Q: What does r2SCAN+U (on a learned potential's structures, which DFT didn't relax again where its forces were small, with any size correction from that potential's own relaxations) give for inverse trirutile WCr2O6?
A: The 3D migration barrier of interstitial H is 1.315 eV.

Task: estimate the r2SCAN (on a learned potential's structures, which DFT didn't relax again where its forces were small, with any size correction from that potential's own relaxations) result for orthorhombic strontium oxide SrO3 (Aea2).
Answer: 3D migration barrier of interstitial H 0.517 eV

Q: What does r2SCAN (on a learned potential's structures, which DFT didn't relax again where its forces were small, with any size correction from that potential's own relaxations) give for In2Ti2O7 (C2/m)?
A: The 3D migration barrier of interstitial H is 0.618 eV.

Q: What does r2SCAN (on a learned potential's structures, which DFT didn't relax again where its forces were small, with any size correction from that potential's own relaxations) give for monoclinic VInO4 (C2/m) (remark: here with no correction for the supercell's size)?
A: The 3D migration barrier of interstitial H is 0.495 eV.